Calculated properties

Within DFT (PBEsol), Cd3S2Se (space group P3m1, No. 156) (-1% strain applied along the [0001] axis) is found to have an energy relative to the unstrained cell of 0.629 meV/atom and a uniaxial stress, positive in tension of -0.658 GPa.
Within r2SCAN meta-GGA, TiSiC2 (space group P3m1, No. 156) (-0.8% strain applied along the [1-100] axis) (remark: doubtful: it includes the strain energy of another functional's geometry) is found to have an energy relative to the unstrained cell of 0.176 meV/atom.
KScO2 (space group R-3m, No. 166) (+3% strain applied along the [1-100] axis) was studied in DFT-LDA, where its energy relative to the unstrained cell equals 7.771 meV/atom and its uniaxial stress, positive in tension equals 6.324 GPa.
A 2D form of TiSn2S3Se3 (uniaxial strain ε_xx = +1%, x ∥ shortest lattice vector) was studied in WC, where its energy relative to the unstrained cell equals 0.511 meV/atom and its uniaxial stress, positive in tension equals 0.530 N/m.
A 2D form of HfZrSn2Se8 (+2.4% uniaxial strain along the shortest lattice vector, other dimensions fixed) was studied in DFT (PBEsol), where its energy relative to the unstrained cell equals 4.739 meV/atom and its uniaxial stress, positive in tension equals 1.438 N/m.
ordered Ge2.5Si0.5N4 (space group R-3m, No. 166) ((0001) in-plane biaxial strain of +3%) was studied in PBE+D3(BJ) (remark: doubtful: it includes the strain energy of another functional's geometry), where its energy relative to the unstrained cell equals 21.45 meV/atom.
Pb3Sn2S5 (space group C2/m, No. 12) (shear strain of +3.38% between the [100] and [010] directions) was studied in DFT (PBEsol), where its energy relative to the unstrained cell equals 1.547 meV/atom and its shear stress equals 0.589 GPa.
Within WC, Hg3Zn3S5Se (space group P3m1, No. 156) ((0001) in-plane biaxial strain of +2%) is found to have an energy relative to the unstrained cell of 5.391 meV/atom and a mean in-plane stress, positive in tension of 1.824 GPa.